formula & system & method & remark & result \\
\hline
bare (10-10) face of beta-Si3N4 & surface N atom (bonded to 3 Si; 2.0 Å below the adsorbate-free surface's top heavy atom; N-Si 1.72 to 1.75 Å) beside reacted WF6 (split into F4W (on N) and 2 × F (on Si)), adsorption density 0.76 nm⁻² & r2SCAN ΔSCF on r2SCAN+rVV10 geometries & its lab check passed, but had no case like this; other products may be lower & N 1s core-level binding energy (CLBE, from the surface's pre-adsorption vacuum level, aligned to one measured peak) 402.72 eV; binding energy offset of the nitrogen 1s photoemission peak from the substrate's own peak -0.79 eV; N 1s CLS in the initial-state approximation, relative to the substrate peak -0.75 eV; N 1s final-state shift vs. the substrate line -0.04 eV \\
clean GaN(10-10) & surface N atom (bonded to 3 Ga, and to Pt of the adsorbate; level with the adsorbate-free surface's top heavy atom) beside intact adsorbed Pt(MeCp)Me3, adsorption density 1.01 nm⁻² & PBEsol ΔSCF on r2SCAN+rVV10 geometries & its lab check passed, but had no case like this; partly dissociated, with a bond stretched by over 18%; at best metastable, as a reacted form is lower & N 1s core-level binding energy (CLBE, from the surface's pre-adsorption vacuum level, aligned to one measured peak) 401.79 eV; binding energy offset of the nitrogen 1s photoemission peak from the substrate's own peak -0.29 eV \\
dried a-SiO2 with strained, exposed Si atoms and 1.4 free OH groups per nm² & N atom (bonded to 2 C and Zr, and to Si of the surface) of intact adsorbed Zr(NEtMe)4, adsorption density 0.69 nm⁻² & PBEsol ΔSCF on r2SCAN+rVV10 geometries & its lab check passed, but had no case like this; one small patch, and a learned potential made the glass; the surface is metastable, as it has a lower form; at best metastable, as a reacted form is lower & N 1s core-level binding energy (CLBE, from the surface's pre-adsorption vacuum level, aligned to one measured peak) 404.60 eV \\
AlN(10-10) slab with each top Al terminated by a single NH2 and each top N by a single H & N atom (in C6H18N3Sn; bonded to 2 C and Sn; accepting an H bond from N) of the adsorbed product of the step N-H* + Sn(NMe2)4 → N-Sn(NMe2)3* + HNMe2, adsorption density 1.08 nm⁻² & r2SCAN ΔSCF on r2SCAN+rVV10 geometries & its lab check passed, but had no case like this; the product may have lower forms & N 1s core-level binding energy (CLBE, from the surface's pre-adsorption vacuum level, aligned to one measured peak) 401.84 eV; binding energy offset of the nitrogen 1s photoemission peak from the substrate's own peak 0.97 eV; N 1s CLS in the initial-state approximation, relative to the substrate peak 0.68 eV; N 1s final-state shift vs. the substrate line 0.29 eV \\
aminated m-HfO2(001) with 3.8 bridging NH2/nm² and 3.8 bridging OH/nm² & N atom (in C8H25N4Sn; bonded to 2 C and Sn; one of 2 alike) of reacted Sn(NMe2)4 (turned into C8H25N4Sn (with H from the slab, on Hf and N)), adsorption density 0.95 nm⁻² & PBEsol ΔSCF on r2SCAN+rVV10 geometries & its lab check passed, but had no case like this; the surface is metastable, as it has a lower form; other products may be lower & N 1s core-level binding energy (CLBE, from the surface's pre-adsorption vacuum level, aligned to one measured peak) 402.19 eV \\
Ru(0001), with a quarter layer of O in hcp hollows (2×2) & N atom (in C8H20N2Si; bonded to H, C and Si, and to Ru of the surface) of reacted SiH2(NHtBu)2 (split into C8H20N2Si (on O and Ru) and 2 × H (on Ru)), coverage 0.57 per nm² & PBEsol ΔSCF on r2SCAN+rVV10 geometries & its lab check passed, but had no case like this; other products may be lower & N 1s BE (vs. E_F, one-point calibration to experiment) 398.41 eV \\
Si(100)-(2×1), with one OH and one H on each dimer, and every OH on the same side of the row & N atom (in a molecule with no bond to the surface; bonded to 2 C; accepting an H bond from O) of intact adsorbed imidazole, coverage 0.85 per nm² & HSE06 ΔSCF on r2SCAN+rVV10 geometries & the surface is metastable, as it has a lower form & N 1s core-level binding energy (CLBE, from the surface's pre-adsorption vacuum level, aligned to one measured peak) 404.24 eV \\
hydroxylated α-Al2O3(0001), with 15.3 bridging OH per nm² & N atom (in a molecule with no bond to the surface; bonded to 2 H and C; accepting an H bond from O) of intact adsorbed (3-aminopropyl)triethoxysilane, coverage 0.73 per nm² & HSE06 ΔSCF on r2SCAN+rVV10 geometries & its lab check passed, but had no case like this & N 1s core-level binding energy (CLBE, from the surface's pre-adsorption vacuum level, aligned to one measured peak) 403.88 eV \\